Calculated properties

formula & space group & functional & reflectance (λ = 450 nm) [%] & reflectance (λ = 550 nm) [%] & reflectance (λ = 633 nm) [%] & reflectance (λ = 650 nm) [%] \\
\hline
RuMnYSi$_{2}$ & I-4m2 & r2SCAN & 44 & 49 & 54 & 53 \\
ordered ZrGe$_{0.5}$Si$_{0.5}$Se & P-4m2 & r2SCAN & 43 & 43 & 41 & 41 \\
Ni$_{6}$NbGe & P-6m2 & r2SCAN & 61 & 60 & 63 & 63 \\
ScSe & Cmcm & r2SCAN+rVV10 & 16 & 31 & 47 & 49 \\
Au$_{2}$Lu$_{5}$Te$_{2}$ & Cmce & r2SCAN+rVV10 & 32 & 44 & 47 & 48 \\
FeMoNbTa & F-43m & r2SCAN & 60 & 66 & 67 & 65 \\
Ag$_{3}$MgSc$_{4}$ & Pmmm & r2SCAN & 44 & 43 & 49 & 50 \\
Cu$_{2}$YLiP$_{2}$ & P-3m1 & r2SCAN & 42 & 41 & 44 & 45 \\
La3Ni2Ru2P4 & P-3m1 & r2SCAN & 43 & 42 & 41 & 40 \\
AlZnIrCa & Cmc2$_{1}$ & r2SCAN & 52 & 56 & 53 & 53 \\
Ca2IrGa12 & P4/mmm & r2SCAN & 61 & 60 & 56 & 55 \\
RhNiBaGe$_{2}$ & I-4m2 & r2SCAN & 41 & 43 & 55 & 57 \\
Li2YTl & Fm-3m & r2SCAN & 47 & 45 & 45 & 45 \\
CuGePSe & R3m & r2SCAN & 36 & 34 & 30 & 29 \\
GaZn$_{3}$Ag$_{4}$La$_{2}$ & P-4m2 & r2SCAN & 59 & 67 & 68 & 70 \\
Zn$_{6}$Hf$_{2}$Y & P6/mmm & r2SCAN & 41 & 48 & 53 & 55 \\